DFT results

double perovskite Cs2AgInBr6 [Fm-3m] by PBEsol -> average volume per atom 32.5 Å^3/atom